otherwise uncovered (110) surface of InP, reaction CH3* → CH2* + H* (decomposition of an adsorbed fragment; the group's H moves to a surface P atom that is three or more bonds from its site, and its C atom bonds to a surface In atom that is two bonds from its site) at two bonded surface atoms (In-CH3 and P-H), 1.47 nm² cell | r²SCAN+rVV10 | interatomic distance of the newly created H-P bond in the reaction product: 1.41 Å | interatomic distance of the newly created C-In bond in the reaction product: 2.27 Å